Simulation summary

## CoHfRuSc (F4̄3m), iridium substitutional on cobalt (IrCo), 1 in 8
HSE06 results
remark: doubtful: the cells may be in different spin or electronic states, so their differences needn't come from the stated change
density of states N(E) averaged over approximately EF ± 0.4 eV: 0.346 states/eV per atom
total spin moment ms of the cell: 3.449 μB

## RuPd5GeSi2 (Amm2), (110) surface, 3.5 Å film
r2SCAN+SOC results
calculated band gap: 0.00 eV

## Hf2ZrS4Se2, sheet
HSE06 results
calculated maximum bandgap in the neighbourhood of the Fermi energy: 1.813 eV
calculated energy gap between occupied and unoccupied states: 1.813 eV

## Cd₃SeTe₄Zn₂ (100) (Imm2), 8.8 Å film
MS0 results
remark: doubtful: it includes the strain energy of another functional's geometry
surface energy γ: 0.25 J/m^2

## Ca₃CdZn₃ (Imm2)
PBEsol results
longitudinal wave speed cL in a polycrystal: 3.811 km s⁻¹
polycrystalline shear wave velocity: 2.046 km s⁻¹
θD^el: 234.4 K

## AgLa₅Te₈ (I4̄), neutral antisite silver on the tellurium sublattice (AgTe) (site 1 of 2), 28-atom cell, from the pure elements
PBEsol results
formation energy E_f: 2.40 eV

## Cl₂F₁₂KRb (R3̄)
r2SCAN results
directionally averaged hole effective mass (harmonic mean): 5.762 mₑ
enthalpy of mixing ΔH_mix from the R3̄ end members KClF₆ and RbClF₆: 0.968 meV/atom

## AgSbS (Pnma), (100) surface, 12.3 Å film
r2SCAN results
CBM depth below vacuum: 4.34 eV

## Ti2Ru5Al3 (P2/m), (110) surface, 5.5 Å film
HISS results
density of states N(E) averaged over approximately EF ± 0.2 eV: 0.301 states/eV per atom

## TiW₆ (R3̄m), hafnium substitutional on titanium (HfTi), 1 in 4
r2SCAN results
density of states N(E) averaged over approximately EF ± 0.4 eV: 0.442 states/eV per atom

## triclinic NbS₃, germanium substitutional on sulfur (GeS) (site 4 of 6), 1 in 24
HSE06 results
remark: doubtful: it includes the strain energy of another functional's geometry
substitution energy: 2.55 eV

## Hf₆NZr₂ (Fm3̄m)
MACE-MPA-0 (machine-learned potential) results
VRH shear modulus G: 32.58 GPa
Hill-averaged Young's modulus: 89.10 GPa
elastic tensor component C11: 126.7 GPa
elastic tensor component C12: 104.9 GPa
elastic tensor component C44: 65.00 GPa
Poisson's ratio (Voigt–Reuss–Hill average): 0.368

## Ba5AuAg4 (P4/mmm), neutral Ba-on-Au antisite, 40-atom cell
r2SCAN+SOC results
density of states N(E) averaged over approximately EF ± 0.4 eV: 0.789 states/eV per atom

## Ag₃Al₂Au₈ (010) (Cmmm), 7.5 Å film
r2SCAN results
mean nearest-neighbour distance: 2.604 Å
film thickness measured between the outermost atomic centers: 6.892 Å
shortest interatomic distance d_min: 2.493 Å

## O₄SbV (001) (P2₁/c), 5.2 Å film
r2SCAN results
remark: not the ground state
CBM depth below vacuum: 4.84 eV

## AgNa₂O₄P (100) (I4̄2m), 7.2 Å film
SevenNet-0 (machine-learned potential) results
surface energy γ: 0.66 J/m^2